DFT results

compound, symmetry, method, magnetic moment [μB per atom]
tetragonal CaLaPrZn, I4/mmm, BEEF-vdW, 0.78